DFT results

We ran DFT-PBEsol on VZnPt7 in Imm2 and found that its E_form is -0.35 eV per atom.